Calculated properties

Formula  Symmetry  Case  Method  Remark  Result
GaB3As4  #215  -  r²SCAN  -  hole eff. mass (directional harmonic avg.) 0.198 m_e; E_mix (ref. BAs and GaAs, both F-43m) 188.7 meV per atom
Cs2LiAgCl4  P4mm  -  GGA-PBE  -  hole eff. mass (directional harmonic avg.) 1.768 m_e; frequency of the highest optical mode at Γ in the computed cell 355.4 cm-1
BeCdHg2Zn4Se4Te4  #42  -  GGA-PBE  doubtful  hole eff. mass (directional harmonic avg.) 0.154 m_e
α-cesium chloride  -  -  r²SCAN  -  hole eff. mass (directional harmonic avg.) 1.475 m_e
InAlO3  #12  -  GGA-PBEsol  doubtful  hole eff. mass (directional harmonic avg.) 3.924 m_e
CdTeMoO6  P-421m  sheet, 1 layer  DFT-LDA  -  hole eff. mass (directional harmonic avg.) 2.283 m_e
Cd8Zn4Se3S5Te4  #1  -  GGA-PBEsol  -  hole eff. mass (directional harmonic avg.) 0.240 m_e; E_mix (ref. Cd2ZnSe2Te and Cd2ZnS2Te, both Cm) -0.430 meV per atom
MgZn5O6  #5  -  GGA-PBEsol  -  hole eff. mass (directional harmonic avg.) 0.522 m_e; modulus of rigidity (Hill average) 40.55 GPa; Hill Young's modulus E_H 111.0 GPa
zirconium nitride chloride (ZrNCl)  #166  -  r²SCAN  -  hole eff. mass (directional harmonic avg.) 0.950 m_e
Al8As3PSb4  #119  -  GGA-PBEsol  -  hole eff. mass (directional harmonic avg.) 0.199 m_e; modulus of rigidity (Hill average) 33.76 GPa; Hill Young's modulus E_H 85.94 GPa; frequency of the highest optical mode at Γ in the computed cell 368.9 cm-1; E_mix (ref. Al2AsSb and Al2PSb, both P-4m2) 1.292 meV per atom; Poisson's ratio (Hill) 0.273
ordered Hf0.5Zr0.5O2  #12  nanosheet, 1 layer  PBE+D3(BJ)  doubtful  hole eff. mass (directional harmonic avg.) 1.739 m_e
hafnium silicate (HfSiO4)  #47  -  GGA-PBE  -  hole eff. mass (directional harmonic avg.) 2.407 m_e; frequency of the highest optical mode at Γ in the computed cell 925.2 cm-1
cubic aluminum fluoride  -  -  GGA-PBEsol  doubtful  hole eff. mass (directional harmonic avg.) 2.224 m_e
SnGe2Se2Te  #156  -  GLLB-SC  doubtful  hole eff. mass (directional harmonic avg.) 0.163 m_e
ordered Cd0.25Zn0.75O  #38  -  RPBE+D3  -  hole eff. mass (directional harmonic avg.) 0.300 m_e
Tl9Sb2AsS9  #156  -  GGA-PBE  doubtful  hole eff. mass (directional harmonic avg.) 1.257 m_e
NaLiBi2O6  #155  -  mBJ  doubtful  hole eff. mass (directional harmonic avg.) 3.667 m_e
Sb2SeTe2  #160  nanosheet, 1 layer  PW91  -  hole eff. mass (directional harmonic avg.) 0.304 m_e
molybdenum dibromide dioxide (MoO2Br2)  #9  nanosheet, 2 layers  rev-vdW-DF2  doubtful  hole eff. mass (directional harmonic avg.) 1.176 m_e
PbSeO3  -  sheet  GGA-PBE  -  hole eff. mass (directional harmonic avg.) 2.593 m_e
Rb2Mg8YLuSb8  #12  -  GGA-PBE  doubtful: the gap is so narrow that the bands may be inverted  hole eff. mass (directional harmonic avg.) 0.192 m_e
Be2LaScO5  Cc  -  revTPSS  -  hole eff. mass (directional harmonic avg.) 1.216 m_e
Mg2ZnCd3SSe5  #156  -  GGA-PBE  -  hole eff. mass (directional harmonic avg.) 0.342 m_e; E_mix (ref. Mg2Zn4SSe5 and Mg2Cd4SSe5, both P3m1) 18.91 meV per atom
Zn2Sn2As3P  #5  -  r²SCAN  -  hole eff. mass (directional harmonic avg.) 0.105 m_e; frequency of the highest optical mode at Γ in the computed cell 322.3 cm-1; E_mix (ref. ZnSnAs2 and ZnSnP2, both I-42d) 2.253 meV per atom